Computed values

Zr8Al2C3N3 (space group P-3m1) by DFT-LDA -> density of electronic states g(E) within roughly 0.4 eV on either side of the Fermi level 0.286 states/eV per atom
La₂Pd₆Sn (space group P3̄m1) by DFT (PBEsol) -> K0 117 GPa
YPo (space group Fm3̄m), (101̄0)-oriented surface, 3.8 Å thick film by HSE06 hybrid DFT -> density of electronic states g(E) within roughly 0.2 eV on either side of the Fermi level 0.645 states/eV per atom
Rb₄I₇Cl (space group Amm2) by MACE-MPA-0 (machine-learned potential) -> formation energy -1.22 eV per atom
Sb₄Se₃ (space group R3̄m), selenium-site tellurium (site 3 of 3), with 5.56% tellurium by MVS -> density of electronic states g(E) within roughly 0.4 eV on either side of the Fermi level 0.092 states/eV per atom
post-titanite CaGe₂O₅, germanium-site copper (5-fold site), 1 of 8 replaced by HSE06 hybrid DFT -> calculated largest spacing between adjacent energy levels near the Fermi level 2.007 eV, calculated HOMO-LUMO gap 2.007 eV, cell spin magnetic moment 1 Bohr magnetons, largest local magnetic moment (spin contribution) 0.755 Bohr magnetons
Mg₄Rh₅Zn (space group P4/mmm) by r2SCAN meta-GGA -> formation energy -0.46 eV per atom
TiIrGe (space group Pnma) by PET-OMat-S (machine-learned potential) -> formation energy -0.72 eV per atom
Pb₅SSe₃Te (space group Cm) by DFT (PBEsol) -> lowest zone-center optical phonon frequency (negative if imaginary) 35.08 cm^-1
NaAsS₂ (space group Cc), sulfur-site chlorine (4-fold site), 1 of 16 replaced by HSE06 hybrid DFT (remark: doubtful: it includes the strain energy of another functional's geometry) -> substitutional energy 0.07 eV
YSc₄In₃N₈ (space group P2/m), neutral scandium-site vacancy (site 2 of 2), supercell size: 32 atoms by HISS -> calculated largest spacing between adjacent energy levels near the Fermi level 1.568 eV, calculated HOMO-LUMO gap 0.000 eV, largest local magnetic moment (spin contribution) 0.617 Bohr magnetons
Ir₅In₃ (space group Cmmm), indium-site zinc (next to 2 In and 10 Ir), with 16.7% zinc by HSE06 hybrid DFT -> density of electronic states g(E) within roughly 0.4 eV on either side of the Fermi level 0.529 states/eV per atom
PtGaGe (space group F4̄3m), neutral germanium on the platinum site, supercell size: 24 atoms by HSE06 hybrid DFT -> density of electronic states g(E) within roughly 0.4 eV on either side of the Fermi level 0.262 states/eV per atom
Zr₃CoGe₂ (space group Pnma), (001)-oriented surface, 10.4 Å thick film by HSEsol -> calculated electronic band gap 0.00 eV
ZnCdS₂ (space group Pm) by HSE06 hybrid DFT -> cell volume per atom 22.6 A^3/atom
HfTaS₂Te₂ (space group P3m1), neutral hafnium on the tantalum site, supercell size: 24 atoms by rVV10 -> density of electronic states g(E) within roughly 0.4 eV on either side of the Fermi level 0.453 states/eV per atom
Ni₈BC₃ (space group P422) by r2SCAN meta-GGA -> density of electronic states g(E) within roughly 0.4 eV on either side of the Fermi level 0.505 states/eV per atom
CoPt₆Sn (space group P4/mmm), neutral carbon interstitial, pure-element reservoirs, 32-atom supercell by r2SCAN meta-GGA (remark: doubtful) -> E_f 2.69 eV
CdHgS₂ (space group I4̄2d) by Stillinger-Weber (force field) -> cell volume per atom 25.0 A^3/atom
Na2Li2PbSb2 (space group R-3m), (10-11) surface, 8.4 Å film by r2SCAN meta-GGA -> conduction band minimum below the vacuum level 3.21 eV
MgSc₂Au (space group P4/mmm) by PET-MAD-S 1.6 (machine-learned potential) -> K0 76 GPa
YPd₃AuB (space group P3̄1m), neutral boron self-interstitial, supercell size: 36 atoms by r2SCAN meta-GGA -> density of electronic states g(E) within roughly 0.4 eV on either side of the Fermi level 0.378 states/eV per atom
Cu₄In₃GaO₈ (space group P2/m), neutral indium self-interstitial, pure-element reservoirs, 32-atom supercell by DFT (PBEsol) -> E_f 2.51 eV
Zr₅CN₄ (space group Immm), neutral boron interstitial, supercell size: 30 atoms by r2SCAN+SOC -> density of electronic states g(E) within roughly 0.4 eV on either side of the Fermi level 0.279 states/eV per atom